First-principles data

## Ga3BP4 in No. 160
r²SCAN results
lowest optical phonon at the zone centre (negative if imaginary): 73.68 cm⁻¹

## Ta3B2 in No. 127
PBEsol results
volume: 12.4 Å³/atom

## SrPbFeNbO6 in No. 216
HSE06 results
remark: not the ground state; without LO-TO splitting
highest zone-center phonon: 849 cm-1

## BaSrTe2O8 in R-3
MACE-MPA-0+D3(BJ) (machine-learned potential) results
formation energy: -1.86 eV/atom

## PdPtSn4 in P4/mmm
PBEsol+DMFT results
largest lasting moment of a d shell in the paramagnet: 0.015 μB
largest instantaneous moment of a d shell: 0.712 μB
mass enhancement of the quasiparticles: 1.004

## Cs2Te in No. 225
PBEsol results
remark: without LO-TO splitting
highest zone-center phonon: 74 cm-1

## CaAuSb in No. 186
GAM results
remark: doubtful: this method may have relaxed the cell to another structure than the given one
density of states within about 0.2 eV of the Fermi level: 0.110 states/eV per atom
shear modulus (Hill average): 19.18 GPa
Young's modulus (Hill average): 49.79 GPa
elastic constant C11: 94.74 GPa
elastic constant C12: 55.50 GPa
elastic constant C13: 16.84 GPa

## SbAl3P4 in No. 156
HSE06 results
volume: 22.8 Å³/atom